First-principles data

[r2SCAN] tetragonal Ge₃Sn₄Si (I4̄2m): energy of mixing from Ge3Si5 and Ge3Sn5 in the I-42m structure = 30.20 meV/atom